Simulation summary

## interstitial Cl in amorphous Ga2O3, charge -1, as a chloride ion, with Cl bonded to Ga at 2.33 Å
r²SCAN results
remark: a learned potential made the glass
maximum harmonic wavenumber ν̃_max of the defect atoms, host held fixed: 267 cm⁻¹
net charge on that Cl (Bader partitioning): -0.69 e

## interstitial chlorine in amorphous indium gallium zinc oxide (In:Ga:Zn = 2:2:1), charge -1, as a chloride ion, with Cl bonded to In at 2.54 Å
r²SCAN results
remark: a learned potential made the glass
maximum harmonic wavenumber ν̃_max of the defect atoms, host held fixed: 224 cm⁻¹
net charge on that Cl (Bader partitioning): -0.68 e

## fluorine substituting for oxygen in amorphous indium gallium zinc oxide (In:Ga:Zn = 1:1:2), Q = +1, fluoride ion, CN = 2, F–Ga/F–In distances 1.93/2.19 Å
r²SCAN results
remark: a learned potential made the glass; it settled at another place or with other bonds
maximum harmonic wavenumber ν̃_max of the defect atoms, host held fixed: 412 cm⁻¹
net charge on that F (Bader partitioning): -0.80 e

## chlorine incorporated in place of oxygen in an amorphous In-Zn-O network (In-to-Zn ratio of 1 to 3), charge +1, as a chloride ion, with Cl bonded to In at 2.50 Å, Zn at 2.67 Å, In at 2.72 Å, Zn at 2.77 Å
r²SCAN results
remark: a learned potential made the glass
maximum harmonic wavenumber ν̃_max of the defect atoms, host held fixed: 288 cm⁻¹
net charge on that Cl (Bader partitioning): -0.67 e

## F on O's site in amorphous In-Ga-Zn oxide (In:Ga:Zn = 4:1:1), charge +1, as a fluoride ion, with F bonded to Ga at 2.15 Å, In at 2.29 Å, In at 2.33 Å
r²SCAN results
remark: a learned potential made the glass
maximum harmonic wavenumber ν̃_max of the defect atoms, host held fixed: 323 cm⁻¹
net charge on that F (Bader partitioning): -0.81 e

## chlorine substituting for oxygen in amorphous indium gallium zinc oxide (In:Ga:Zn = 2:1:2), charge +1, as a chloride ion, with Cl bonded to In at 2.54 Å, In at 2.55 Å, In at 2.63 Å
r²SCAN results
remark: a learned potential made the glass
maximum harmonic wavenumber ν̃_max of the defect atoms, host held fixed: 279 cm⁻¹
net charge on that Cl (Bader partitioning): -0.62 e

## interstitial F in non-crystalline Ga-Zn oxide of metal ratio Ga:Zn = 1:1, Q = -1, fluoride ion, CN = 2, F–Ga/F–Zn distances 1.88/2.14 Å
r²SCAN results
remark: a learned potential made the glass
maximum harmonic wavenumber ν̃_max of the defect atoms, host held fixed: 447 cm⁻¹
net charge on that F (Bader partitioning): -0.80 e

## interstitial fluorine in amorphous indium gallium zinc oxide (In:Ga:Zn = 5:1:6), q=-1, fluoride F with d(F–Zn) = 2.07, 2.11 Å and d(F–In) = 2.19 Å
r²SCAN results
remark: a learned potential made the glass
maximum harmonic wavenumber ν̃_max of the defect atoms, host held fixed: 370 cm⁻¹
net charge on that F (Bader partitioning): -0.80 e